crystal & case & method & remark & transition-state energy (relative to the free gas and the empty glass) [eV] \\
\hline
amorphous GeS2 & reaction S-S + H2 → S-H + H-S of one molecule with one S-S bond, lowest found in a search over such bonds & rev-vdW-DF2 on r2SCAN+rVV10 geometries & barely checked against measurements; a learned potential made the glass; probably about 0.2 eV too low, to judge by coupled cluster on molecules & 1.90 \\